The (10-10) surface of NiAs-type VP (P63/mmc) (10.7 Å film) was studied in r2SCAN, where its density of states within about 0.2 eV of the Fermi level equals 0.879 states/eV per atom.
a (110)-oriented C2CaGa2 surface (P2/m) (d_slab = 10.2 Å) was studied in r2SCAN+rVV10, where its density of states within about 0.2 eV of the Fermi level equals 0.218 states/eV per atom.
a (010)-oriented ordered ZnS0.4Se0.4Te0.2 surface (Imm2) (d_slab = 8.0 Å) was studied in PBEsol, where its theoretical band gap equals 1.53 eV.
Within EAM (force field), a (100)-oriented Pt3Ta surface (Pmmn) (d_slab = 9.1 Å) is found to have a surface energy of 1.81 J/m2.
Within r2SCAN, a (11-20)-oriented C2MoTa surface (P-6m2) (d_slab = 7.4 Å) is found to have a density of states within about 0.2 eV of the Fermi level of 0.561 states/eV per atom.
Within PBEsol, a (110)-oriented zinc-blende GaN surface (d_slab = 8.0 Å) is found to have an ionization potential of 5.67 eV. In experiments on GaN (P63mc), the ionisation energy is 7.5 eV (p-type; sum of electron affinity and band gap).
Within r2SCAN, B2 WMo (Pm-3m) is found to have a lattice constant a of 3.164 Å, a density of 14.66 g/cm³, a mean distance to the nearest neighbour of 2.740 Å and a shortest distance between two atoms of 2.740 Å.
Within PBE, a (11-20)-oriented CuTa surface (P-6m2) (d_slab = 7.0 Å) is found to have a work function of 3.76 eV.
Within PBE, the (100) surface plane of petříčekite (CuSe2) (d_slab = 12.7 Å) is found to have a work function of 5.03 eV.
Within PBEsol, the (001) surface of CoIr2 (C2/c) (10.8 Å film) is found to have a density of states within about 0.2 eV of the Fermi level of 1.317 states/eV per atom, a spin polarisation near the Fermi level of -18.32 % and a largest spin moment on one atom of 1.450 μB.
a (0001)-oriented Ag3Li surface (P6_3/mmc) (d_slab = 11.7 Å) was studied in PET-MAD-S 1.6 (machine-learned potential), where its surface energy equals 0.78 J/m2.
ordered AlP0.5Sb0.5 (Pm) was studied in PBE, where its formation energy equals -0.34 eV/atom.
A neutral W vacancy (next to 6 S) in SSeW (P-6m2) (calculated in a cell of 24 atoms) was studied in HSE06 (remark: doubtful), where its net spin moment of the cell equals 0.000 μB.
A sheet of ordered InTe0.5S0.5 was studied in PBE, where its energy of mixing from InTe and InS as such sheets equals 16.68 meV/atom.
Within PBE, a (001)-oriented PdTe2 surface (Pa-3) (d_slab = 10.0 Å) is found to have a mean distance to the nearest neighbour of 2.726 Å, a distance between the film's outermost nuclei of 8.535 Å and a shortest distance between two atoms of 2.709 Å.
A neutral lattice vacancy (site 1 of 2) in R8 Si (32-atom simulation cell, with respect to the elemental phases) was studied in optB88-vdW (remark: doubtful: it includes the strain energy of another functional's geometry), where its formation energy equals 2.52 eV.
A sheet of 1T-Se2Sn (P-3m1) (3-layer stack) was studied in PBE+D3(BJ), where its electron affinity equals 5.26 eV. When Se2Sn (P-3m1) is measured, the electron affinity is 5.18 eV (n-type).
face-centered cubic Sn was studied in r2SCAN, where its lattice constant a equals 4.785 Å, its density equals 7.199 g/cm³, its mean distance to the nearest neighbour equals 3.383 Å and its shortest distance between two atoms equals 3.383 Å. In the lab, Sn (white tin, I41/amd) shows a density of 7.28 g/cm³ (293 K).
BaSO3 (P21/m) was studied in PBEsol, where its lattice constant a equals 4.616 Å, its lattice constant b equals 5.456 Å, its lattice constant c equals 6.574 Å, its density equals 4.537 g/cm³, its mean distance to the nearest neighbour equals 1.785 Å and its β of the conventional cell equals 106.0 °. Measurements on BaSO3 (P21/m) find a density of 4.44 g/cm³ (monoclinic, 298 K).
A neutral Se-on-W antisite (next to 6 Se) in W2Se3Te (P3m1) (24-atom cell, from the pure elements) was studied in PBE+D3(BJ), where its formation energy equals 4.40 eV.
Within LDA, a sheet of HSi (P-3m1) (2-layer stack) is found to have an ionization potential of 5.25 eV.
Within r2SCAN, GeSb2SeSnTe4 (Cm) is found to have a volume of 32.4 Å³/atom.
Neutral interstitial N in zinc-blende AlN (Al-rich environment, 54 atoms per supercell) was studied in LDA (remark: doubtful: it includes the strain energy of another functional's geometry), where its formation energy equals 7.59 eV.
A neutral C vacancy in CHf2N (P-3m1) (calculated in a cell of 36 atoms) was studied in r2SCAN, where its density of states within about 0.4 eV of the Fermi level equals 0.258 states/eV per atom.
a (001)-oriented MnP-type NiSi surface (d_slab = 11.0 Å) was studied in PBEsol, where its work function equals 4.48 eV. Experiment gives NiSi (Pnma) a work function of 4.84 eV.
ordered TiTa0.5Nb0.5O4 (C222) was studied in MACE-MPA-0 (machine-learned potential), where its volume equals 12.5 Å³/atom.
a (100)-oriented Co2NiSi6 surface (I4/mmm) (d_slab = 5.6 Å) was studied in r2SCAN+rVV10 (remark: doubtful: the cells may differ in a second way, such as a distortion that only some of them made, so their differences needn't come from the stated change), where its density of states within about 0.2 eV of the Fermi level equals 0.403 states/eV per atom.
Within PBE, a (010)-oriented ordered CGe0.5Si2.5 surface (Cm) (d_slab = 10.6 Å) is found to have a surface energy of 0.87 J/m2.
Within r2SCAN+rVV10, a (11-20) film of GaP (ca. 8 Å thick) is found to have a theoretical band gap of 1.99 eV.
cuprite (Cu2O) was studied in PBE0+D3(BJ), where its theoretical smallest direct gap equals 2.850 eV. In experiments on it, the band gap is 2.16 eV.
Within PBE, a (100)-oriented CaGeHNi surface (P4/nmm) (d_slab = 3.9 Å) is found to have a density of states within about 0.2 eV of the Fermi level of 0.542 states/eV per atom.
Within PET-OMat-S (machine-learned potential), ordered NiP0.5As0.5 (P-6m2) is found to have a bulk modulus of 150 GPa.